Computed values

Crystal; Space group; Case; Method; Remark; Substitution energy [eV]
tetragonal Ba3Mg4Zn4; I-42m; La incorporated on the Ba sublattice (La_Ba), on 1 of 9 sublattice sites; DFT-PBEsol; -; 0.06
tetragonal AsBr2ClSr3; P4/mmm; I incorporated on the Br sublattice (I_Br), on 1 of 8 sublattice sites; DFT-r2SCAN; -; 0.81
Ti2PS2; R-3m; V substituting for Ti, 1 in 14; rVV10; -; 1.37
Ca2AgSi3; Fmmm; Pd substituting for Ag, 1 in 4; LAK; doubtful: it includes the strain energy of another functional's geometry; -1.45
cubic BiInRh; F-43m; Ir incorporated on the Rh sublattice (Ir_Rh), on 1 of 8 sublattice sites; DFT (LDA); doubtful: it includes the strain energy of another functional's geometry; 0.50
triclinic C3Ta2V2; P-1; Nb incorporated on the Ta sublattice (Nb_Ta), on 1 of 10 sublattice sites; r²SCAN+SOC; doubtful: it includes the strain energy of another functional's geometry; 0.07
Mn3Te8V; -; Ga incorporated on the Mn sublattice (Ga_Mn) in a sheet, on 1 of 9 sublattice sites; SevenNet-l3i5 (machine-learned potential); -; 0.10
trigonal C4MoSi2Ta; P3m1; W incorporated on the Mo sublattice (W_Mo), on 1 of 4 sublattice sites; DFT-PBEsol; -; 0.00
Ti12AgIn3; P4/mmm; Si substituting for In (site 2 of 2), 1 in 6; DFT-PBEsol; -; -1.33
tetragonal Ge4HfNi2Ti; P4mm; Zr incorporated on the Hf sublattice (Zr_Hf), on 1 of 4 sublattice sites; DFT-HSE06; -; -0.32
orthorhombic Ba5SSe4; Immm; P incorporated on the Se sublattice (P_Se) (site 2 of 2), on 1 of 20 sublattice sites; optB88-vdW; doubtful: it includes the strain energy of another functional's geometry; 3.25
trigonal Ba3Nb2O9Sr; P-3m1; As incorporated on the O sublattice (As_O) (6-fold site), on 1 of 18 sublattice sites; DFT (LDA); doubtful: it includes the strain energy of another functional's geometry; 6.90
monoclinic CdMg3O8Sn2; C2/m; Sb incorporated on the Sn sublattice (Sb_Sn), on 1 of 4 sublattice sites; DFT-HSE06; doubtful: it includes the strain energy of another functional's geometry; 2.25
Au6Sn2Bi; C2/c; Sb substituting for Bi, 1 in 4; DFT-r2SCAN; -; 0.10
tetragonal CuGaHg2Se4; I-4; Zn incorporated on the Ga sublattice (Zn_Ga), on 1 of 5 sublattice sites; DFT-PBEsol; -; 0.39
In2Ga3P2As3; Cm; Ge substituting for In (next to 3 As and 1 P), 1 in 6; DFT-r2SCAN; doubtful; 1.19